DFT results

Q: What does r2SCAN+rVV10 give for triclinic C19H17NS2 (space group P-1)?
A: The electron occupation of the 3p subshell per sulfur atom is 3.9 and the mean energy of the filled sulfur 3p states measured from the valence band edge is -2.67 eV.

Task: estimate the DFT (r2SCAN) result for hexagonal intermetallic Ag3Zn3Al (space group P6_3/m).
Answer: first-neighbor distance r(Ag–Zn) 2.74 Å and first-neighbor distance r(Ag–Al) 2.79 Å

Q: What does DFT (r2SCAN) give for Rh3IrGa4 (space group P4/mmm)?
A: The reflectance at 450 nm is 48 %, the reflectance at 550 nm is 47 %, the reflectance at 633 nm is 45 % and the reflectance at 650 nm is 45 %.

Q: What does r2SCAN+U give for hexagonal calcium cobalt oxide CaCo12O19 (space group P6_3/mmc)?
A: The first-neighbor distance r(Co–O) is 1.84 Å and the first-neighbor distance r(Ca–O) is 2.54 Å.

Q: What does DFT (r2SCAN) give for orthorhombic intermetallic Mg8InAl2 (space group Imm2)?
A: The unscreened Drude plasma frequency ħω_p is 5.79 eV, the minimum Drude plasma frequency over polarization directions is 5.62 eV, the lowest-energy plasmon is 11.81 eV, the plasmonic figure of merit −ε′/ε″ at 633 nm is 1.0, the solar absorptance of an opaque sample is 21 % and the daylight transmittance of a 10 nm film is 13 %.

Task: estimate the DFT (r2SCAN) result for tetragonal intermetallic LaTaSn (space group P4/nmm).
Answer: elastic constant C11 113 GPa, elastic constant C12 87.1 GPa, elastic constant C13 49.1 GPa, elastic constant C33 123 GPa, elastic constant C44 46.3 GPa and elastic constant C66 78.9 GPa

Q: What does DFT (r2SCAN) give for monoclinic magnesium iron tungsten nitride MgFeW2N4 (space group P2_1/m)?
A: The plasma energy ħω_p is 1.32 eV, the root-mean-square Fermi velocity is 2.87 ×10⁵ m/s, the ρ·λ is 85.9 ×10⁻¹⁶ Ω m², the plasma frequency along the direction where it is lowest is 0.50 eV, the maximum plasma energy ħω_p is 1.70 eV and the ρ0λ along the best axis is 51.5 ×10⁻¹⁶ Ω m².

Task: estimate the DFT (r2SCAN) result for orthorhombic Ti3CP (space group Cmcm).
Answer: shear modulus 124 GPa, Young's modulus (Y) 303 GPa, Poisson's ratio σ 0.23, mass per unit volume 4.75 g/cm^3, hydrostatic bulk modulus 183 GPa and Ranganathan–Ostoja-Starzewski anisotropy index 0.35

Task: estimate the DFT (r2SCAN) result for cubic intermetallic RhZn (space group Pm-3m).
Answer: unscreened Drude plasma frequency ħω_p 7.29 eV, lowest-energy plasmon 19.36 eV, plasmonic figure of merit −ε′/ε″ at 633 nm 0.07, solar absorptance of an opaque sample 35 %, daylight transmittance of a 10 nm film 33 % and average interband contribution to Im(ε) in the 800–2500 nm range 12

Task: estimate the DFT (r2SCAN) result for tetragonal lanthanum nickel boride LaNiB4 (space group I4/mmm).
Answer: wavelength at the reflectance minimum 510 nm and R_min at the reflectivity dip 38 %

Q: What does r2SCAN+rVV10 give for hexagonal Hg3GaAsSCl4 (space group P6_3mc)?
A: The mean Bader basin volume V_Bader of Hg is 27.8 Å3, the mean Bader basin volume V_Bader of Ga is 10.6 Å3, the mean Bader basin volume V_Bader of As is 26.3 Å3, the mean Bader basin volume V_Bader of S is 25.9 Å3 and the mean Bader basin volume V_Bader of Cl is 30.7 Å3.

Q: What does DFT (r2SCAN) give for Sc2MgCo2 (space group P4/m)?
A: The density of states at the Fermi level is 0.37 per eV per atom.

Q: What does DFT (r2SCAN) give for monoclinic NaVO2F2 (space group P2_1)?
A: The ∂Eg/∂p is -19.9 meV/GPa, the calculated hydrostatic deformation potential of the gap (dE_g/dlnV) is 0.94 eV, the calculated direct-gap volume deformation potential aV is 1.27 eV and the hydrostatic bulk modulus is 47.3 GPa.

Q: What does r2SCAN+U give for rhombohedral CaMn(CO3)2 (space group R-3)?
A: The ∂Eg/∂p is -34.3 meV/GPa, the calculated hydrostatic deformation potential of the gap (dE_g/dlnV) is 3.14 eV, the logarithmic derivative of the magnetic moment with respect to volume is 0.04 and the hydrostatic bulk modulus is 91.4 GPa.

Task: estimate the DFT (r2SCAN) result for Ta2Rh6B (space group Fm-3m).
Answer: absorptive part of the interband relative permittivity at 0.5 eV 33, absorptive part of the interband relative permittivity at 0.75 eV 44, absorptive part of the interband relative permittivity at 1 eV 43, absorptive part of the interband relative permittivity at 1.25 eV 26, absorptive part of the interband relative permittivity at 1.5 eV 18 and absorptive part of the interband relative permittivity at 2 eV 20

Q: What does DFT (r2SCAN) give for orthorhombic intermetallic YCo2Al3 (space group Cmcm)?
A: The plasma energy ħω_p is 2.89 eV, the root-mean-square Fermi velocity is 2.89 ×10⁵ m/s, the ρ·λ is 18.2 ×10⁻¹⁶ Ω m², the plasma frequency along the direction where it is lowest is 2.87 eV, the maximum plasma energy ħω_p is 2.91 eV and the ρ0λ along the best axis is 16.2 ×10⁻¹⁶ Ω m².